* Cs3Ag2CdBr9 (P-3m1, No. 164): r²SCAN+rVV10 Bader partial charge averaged over Cs sites 0.86 e, Bader partial charge averaged over Ag sites 0.66 e, Bader partial charge averaged over Cd sites 1.06 e, Bader partial charge averaged over Br sites -0.55 e
* Ca2Au5Al2 (P4/mmm, No. 123): r2SCAN D(E_F) with spin-orbit interaction 0.33 per eV per atom
* ScHf2Pt2 (P4/mbm, No. 127): r2SCAN closest Hf–Pt contact distance 2.74 Å, closest Sc–Pt contact distance 2.96 Å
* ScHf2Rh3 (P4/mmm, No. 123): r2SCAN (ρλ)_max (worst transport axis) 8.37 ×10⁻¹⁶ Ω m²
* CeNiSi (I41md): r2SCAN incompressibility 96 GPa
* RbAg2F6 (P4/mmm, No. 123): r2SCAN ΔH_f -1.69 eV per atom
* MgMnO2 (P2_1/m, No. 11): r²SCAN+U Bader partial charge averaged over Mg sites 1.75 e, Bader partial charge averaged over Mn sites 1.47 e, Bader partial charge averaged over O sites -1.61 e
* AgMn3I8 (C2/m): r²SCAN+U+rVV10 Bader volume averaged over Ag sites 19.2 Å^3, Bader volume averaged over Mn sites 13.4 Å^3, Bader volume averaged over I sites 42.9 Å^3
* SnSiP (Cmcm, No. 63): r²SCAN+rVV10 zz component of the Sn electric-field-gradient tensor in its principal axis system 8.11 ×10²¹ V/m², η_Q(Sn) 0.95, zz component of the Si electric-field-gradient tensor in its principal axis system 1.33 ×10²¹ V/m², η_Q(Si) 0.48, zz component of the P electric-field-gradient tensor in its principal axis system -2.36 ×10²¹ V/m², η_Q(P) 0.12
* Ti3Pt4Sb4 (I-42m): r2SCAN electron effective mass in the ab plane 1.2 mₑ, electron effective mass m_e* along the c direction 0.82 mₑ
* Pd5AgP (P4/mmm, No. 123): r2SCAN (ρλ)_max (worst transport axis) 13.3 ×10⁻¹⁶ Ω m²
* Ca2Rh4ZnSb3 (P-4m2, No. 115): r2SCAN optical reflectivity R at 450 nm 48 %, optical reflectivity R at 550 nm 53 %, optical reflectivity R at 633 nm 56 %, optical reflectivity R at 650 nm 58 %
* C9H14F6N3P (P-1, No. 2): r²SCAN+rVV10 ΔH_f -0.72 eV per atom
* MnPd2Cu (I4/mmm, No. 139): r2SCAN G 50.5 GPa, Young's modulus of elasticity 137 GPa, Poisson ratio 0.35, D_calc 9.79 g/cm³, K 154 GPa, A^U 3.5
* W2RhIr (Pmmm, No. 47): r2SCAN volume 14.8 Å³/atom
* In3Al5O12 (Ia-3d): r2SCAN m_e* 0.31 mₑ